1. Pb3S3Te4Zn4 [R3m]: r²SCAN density of states within about 0.4 eV of the Fermi energy 0.146 states/eV per atom
2. YInRu2O7 [Imma]: r2SCAN+rVV10 (remark: not the ground state) density of states within about 0.4 eV of the Fermi energy 0.238 states/eV per atom, spin polarization near the Fermi level -94.98 %, largest local spin magnetic moment μ_spin 1.341 Bohr magnetons
3. MoReS4 [P-3m1]: r2SCAN+rVV10 density of states within about 0.4 eV of the Fermi energy 0.522 states/eV per atom
4. Ge3HgPb2Te6 [C2/m]: HSE density of states within about 0.4 eV of the Fermi energy 0.246 states/eV per atom
5. Ge3NbO8 [Cmmm]: GGA-PBEsol density of states within about 0.4 eV of the Fermi energy 0.148 states/eV per atom
6. HgMn4O5 [I4/m], ferromagnetic: r²SCAN density of states within about 0.4 eV of the Fermi energy 0.252 states/eV per atom, spin polarization near the Fermi level 79.57 %, largest local spin magnetic moment μ_spin 4.440 Bohr magnetons
7. Al6Ir5 [Immm]: DFT-LDA density of states within about 0.4 eV of the Fermi energy 0.260 states/eV per atom
8. ordered Al4.5In1.5N [P-3m1], cell parameters taken from Sc9In3N2: WC density of states within about 0.4 eV of the Fermi energy 0.372 states/eV per atom
9. Hf3S2SeTaTe5 [Pm]: MS-B86bl density of states within about 0.4 eV of the Fermi energy 0.381 states/eV per atom
10. Ca7In3O2 [Cmmm], under 1.5 GPa: r²SCAN density of states within about 0.4 eV of the Fermi energy 0.296 states/eV per atom
11. PtSSe [P3m1], under 1.5 GPa: SCAN density of states within about 0.4 eV of the Fermi energy 0.184 states/eV per atom
12. AlPu3 [P4mm], (001) in-plane biaxial strain of +3.6%: GAM density of states within about 0.4 eV of the Fermi energy 2.588 states/eV per atom, largest local spin magnetic moment μ_spin 4.957 Bohr magnetons